Simulation summary

| formula | space group | system | theory | remark | transition level above valence band (+3/+1) [eV] | transition level below conduction band (+3/+1) [eV] | transition level above valence band (+1/-1) [eV] | transition level below conduction band (+1/-1) [eV] |
|---|---|---|---|---|---|---|---|---|
| tungsten trioxide (WO3) | #14 | Cl at an interstitial site (Cl_i) | HSE | a lower state may be missing; the host's gap is unsure; this method missed its lab check | 1.49 | 1.62 | 2.51 | 0.60 |